compound; space group; functional; result
AgCrZrS₄; P2/m; DFT-r2SCAN; "hole mass (at 25° from [10−1]) 0.33 m_e; hole mass (along b) 1.2 m_e; hole mass (at 14° from [101]) 1.5 m_e"
C₄H₄BrN₂O₃Rb; P2₁/c; r2SCAN+rVV10; "hole mass (at 4° from the normal to the bc plane) 9.2 m_e; hole mass (along b) 21 m_e"
C₇H₈N₂O₂; Cc; r2SCAN+rVV10; "hole mass (at 6° from the normal to the bc plane) 1.1 m_e; hole mass (at 6° from c) 12 m_e"
BaAcBS₄; P2₁/m; DFT-r2SCAN; "hole mass (along b) 0.34 m_e; hole mass (at 4° from the normal to the bc plane) 4.0 m_e; hole mass (at 4° from c) 5.5 m_e"